Simulation summary

Mo(110), with half a layer of O in threefold hollows (2×1), reaction SiH3(NiPr2) → SiH3* + NiPr2* (dissociative adsorption), 1.12 nm² cell; r2SCAN+rVV10; Si-N distance at the transition state (a bond that the reaction breaks) 2.57 Å; lower bound on the transition state's imaginary frequency 141 cm-1